Calculated properties

According to PBE0-D3(BJ), the gas-phase reaction CuCp(C2H4) → CuCp + C2H4 has an initial-state Cu-C bond length for the ligand that is lost of 1.980 angstrom, a total Mayer-Wiberg bond order to the leaving ligand of 0.81, an atoms-in-molecules (AIM) charge on the leaving ligand in the reactant of -0.07 e and a bond snapping energy (electronic, unrelaxed fragments) of 212 kJ/mol. At the PBE0-D3(BJ) level, the gas-phase reaction CuCl(C2Me2) → CuCl + butyne (C2Me2: 2-butyne, butyne: 2-butyne) shows an initial-state Cu-C bond length for the ligand that is lost of 1.987 angstrom, a total Mayer-Wiberg bond order to the leaving ligand of 0.55, an atoms-in-molecules (AIM) charge on the leaving ligand in the reactant of 0.08 e and a bond snapping energy (electronic, unrelaxed fragments) of 196 kJ/mol. At the PBE0-D3(BJ) level, the gas-phase reaction CuCp(CNMe) → CuCp + CNMe (CNMe: methyl isocyanide) shows an initial-state Cu-C bond length for the ligand that is lost of 1.782 angstrom, a total Mayer-Wiberg bond order to the leaving ligand of 0.72, a relaxed force constant (1/compliance constant) of the scissile bond of 274 N/m, an atoms-in-molecules (AIM) charge on the leaving ligand in the reactant of -0.01 e and a bond snapping energy (electronic, unrelaxed fragments) of 231 kJ/mol.